Computed values

Crystal  Space group  System  Method  Strongest IR peak position (630–1000 cm⁻¹) [cm-1]  Integrated molar absorption coefficient of the strongest IR line from 630 to 1000 cm⁻¹ [km/mol per formula unit]  Total IR intensity per unit volume between 630 and 1000 cm⁻¹ [km/mol per Å³]  IR intensity ratio I_max(630–1000 cm⁻¹)/I_total(full spectrum) [%]  Maximum zone-center phonon frequency without the nonanalytic correction [cm-1]
La₅As₂O₁₀(N₃)  C2/m  window: 630 1000  r²SCAN+rVV10  709  650  2.15  4  2166